Computed values

According to r2SCAN, the Zr3PbO (001) surface [Cmcm] (ZrPb termination above Zr) has an electron work function of 3.86 eV.

At the r2SCAN level, the TbCo3B2 (10-10) surface [P6/mmm] (B termination above 2 Co) shows an electron work function of 5.34 eV.

According to r2SCAN, the HfTi3N (100) surface [Pmn21] (2 Ti termination above HfTiN) has an electron work function of 3.36 eV.

According to r2SCAN+rVV10, the Ba2BiSb2 (110) surface [Immm] (Bi termination above Sb) has an electron work function of 4.01 eV.

At the r2SCAN level, the Sc2FeZnC (110) surface [P4/mmm] (2 Sc termination above FeZnC) shows an electron work function of 3.35 eV.

At the r2SCAN level, the La2NiIrZn4 (100) surface [Amm2] (Zn termination above LaNi) shows an electron work function of 3.96 eV.

At the r2SCAN level, the ZnIr2S4 (110) surface [Fd-3m] (ZnIrS2 termination above S) shows an electron work function of 5.19 eV.

At the r2SCAN level, the Cu3AsSe3S (110) surface [Cm] (a half layer of Cu termination above Se and Cu) shows an electron work function of 4.83 eV.

According to r2SCAN, the Y3GaC (110) surface [Pm-3m] (a half layer of Y termination above YGaC) has an electron work function of 2.30 eV.

At the r2SCAN level, the Fe3Rh4Zn (10-11) surface [R-3m] (a half layer of Zn termination above Rh) shows an electron work function of 4.33 eV.

According to r2SCAN, the cubic double perovskite NaBa2OsO6 (100) surface (NaOsO4 termination above O) has an electron work function of 4.82 eV.

According to r2SCAN, the YMgPd (11-20) surface [P-62m] (a half layer of Mg termination above 2 Y) has an electron work function of 2.95 eV.

At the r2SCAN level, the VAu2 (110) surface [Immm] (VAu2 termination above VAu2) shows an electron work function of 4.61 eV.

According to r2SCAN+rVV10, the (110) surface of InGaBi2 [I-42d] (ending in Bi over InGa) has an electron work function of 4.18 eV.

At the r2SCAN level, the Y2Co3Ni (01-12) surface [R-3m] (a half layer of CoNi termination above Y) shows an electron work function of 3.29 eV.

At the r2SCAN level, the Zr5NbC5 (001) surface [C2/m] (ZrC termination above ZrC and NbC) shows an electron work function of 3.00 eV.

According to r2SCAN, the L21 Co2HfAl (100) surface (a half layer of Co termination above HfAl) has an electron work function of 4.21 eV.

According to r2SCAN, the LuCuSi (10-10) surface [P63/mmc] (a half layer of Lu termination above CuSi) has an electron work function of 2.67 eV.

According to r2SCAN+rVV10, the BaAu2Sb2 (100) surface [P21/m] (Sb termination above BaAuSb) has an electron work function of 4.03 eV.

At the r2SCAN level, the NiHg4 (110) surface [Im-3m] (a half layer of Hg termination above NiHg2) shows an electron work function of 3.79 eV.

According to r2SCAN, the Ho2NiSn6 (110) surface [Cmmm] (Sn termination above Ho) has an electron work function of 4.12 eV.

According to r2SCAN, the LaFe12B6 (10-11) surface [R-3m] (2 Fe termination above Fe) has an electron work function of 4.08 eV.

According to r2SCAN, the ScFe6Ge6 (0001) surface [P6/mmm] (2 Ge termination above Ge) has an electron work function of 5.04 eV.

According to r2SCAN, the skutterudite LaRu4P12 (110) surface (P termination above 2 P) has an electron work function of 4.56 eV.

At the r2SCAN+rVV10 level, the BaAgAuBi2 (010) surface [P21/m] (BaAgAuBi2 termination above BaAgAuBi2) shows an electron work function of 3.89 eV.

At the r2SCAN level, the tetragonal MoB (101) surface (Mo termination above B and Mo) shows an electron work function of 3.74 eV.

At the r2SCAN level, the BiRuSbO6 (10-10) surface [P-31c] (a half layer of Bi2O4 termination above RuSb) shows an electron work function of 4.94 eV.

According to r2SCAN, the Ba2AgAu3Zn4 (112) surface [P-4m2] (AuZn termination above Ba2AgAuZn2) has an electron work function of 3.08 eV.

According to r2SCAN, the SrAu3In3 (010) surface [Pmmn] (In termination above Au) has an electron work function of 4.33 eV.

According to r2SCAN, the (01-12) surface of ZnMn4O8 [R-3m] (ending in O over Mn2O2) has an electron work function of 5.91 eV.

At the r2SCAN+rVV10 level, the ordered Ba0.5Sr0.5AgP (0001) surface [P-3m1] (a half layer of Ba termination above AgP) (remark: The ionisation energy lies outside the usual range, so it may be wrong) shows an electron work function of 1.74 eV.

According to r2SCAN, the Ca6Sn2Ge (0001) surface [P-62m] (Ca3Ge termination above Ca3Sn2) has an electron work function of 2.33 eV.